{"formula": "first TS of the aqueous WO2(OH)-OWO2OH + HF reaction (W-O bond breaking, cluster model of WO3)", "case": "no further explicit waters, etchant at 1 mol/L, a path on which the metal first binds the new group; at this point: W-F forms and H transfer", "xc": "B3LYP-D4/C-PCM", "W-O distance (bond to the leaving group) [Å]": 1.973, "magnitude of the imaginary frequency [cm-1]": 540, "W-F distance (forming bond) [Å]": 2.276, "angle between the forming bond and the bond to the leaving group [degrees]": 79}
{"formula": "WO2(OH)Cl + H2O → WO2(OH)2 + HCl (gas-phase protonolysis)", "xc": "ωB97X-D3(BJ)", "W-O distance (new bond in the first product) [Å]": 1.88, "W-O Mayer bond order (new bond in the first product)": 1.07, "Hirshfeld charge on the W in the first product [e]": 0.91, "H-Cl distance (new bond in the second product) [Å]": 1.28, "H-Cl Mayer bond order (new bond in the second product)": 0.99}